Computed values

Mo2MgLa4O12 (#2) was studied in r2SCAN+U, where its critical temperature for antiferromagnetic order equals 6.9 K, its mean-field ordering temperature equals 12 K, its Curie–Weiss temperature equals -5.8 K, its spin wave (SW) bandwidth W_SW equals 7.7 meV, its maximum spin wave speed c_max equals 1.6 km s⁻¹ and its minimum magnon velocity v_min equals 0.69 km s⁻¹.

Within DFT (r2SCAN), IrCoTiZr (#216) is found to have a magnetic moment at the Zr site of -0.04 Bohr magnetons, a magnetic moment at the Ti site of 0.10 Bohr magnetons, a magnetic moment at the Co site of 1.66 Bohr magnetons and a magnetic moment at the Ir site of 0.20 Bohr magnetons.

Within DFT (r2SCAN), Au3CuGe (#11) is found to have a ⟨q_Bader⟩(Cu) of 0.36 e, a ⟨q_Bader⟩(Au) of -0.27 e and a ⟨q_Bader⟩(Ge) of 0.45 e.

AlRuY4 (#15) was studied in DFT (r2SCAN), where its E_f equals -0.30 eV atom⁻¹.

C32H36N2O4S2 (#2) was studied in r2SCAN+SOC, where its spin-orbit-induced spin splitting in the valence band equals 0.00 meV, its coefficient α of the SOC-induced valence-band spin splitting equals 0.00 eV Å, its SOC-induced conduction-band spin splitting equals 0.00 meV and its k-linear conduction-band spin-splitting coefficient equals 0.00 eV Å.

Within DFT (r2SCAN), NpB2 (P6/mmm) is found to have an unscreened plasma energy of the conduction electrons of 4.23 eV, a minimum unscreened plasma energy over polarizations of 4.02 eV, an energy of the lowest-lying plasmon of 18.43 eV, a percentage of solar radiation absorbed by an opaque slab of 41 %, a VLT (10 nm film) of 20 % and a hyperbolic spectral bandwidth Δ(ħω) of 0.00 eV.

La2GeP (Cmcm) was studied in r2SCAN+rVV10, where its cell volume per atom equals 27.5 Å3/atom.

PbRuF7 (P-1) was studied in r2SCAN+rVV10, where its electric field gradient V_zz at Pb equals -24.2 ×10²¹ V/m², its EFG asymmetry parameter η at the Pb site equals 0.98, its electric field gradient V_zz at Ru equals 1.26 ×10²¹ V/m², its EFG asymmetry parameter η at the Ru site equals 0.14, its Ru NQCC (absolute value) equals 14.0 MHz and its highest NQR transition frequency for Ru equals 4.18 MHz.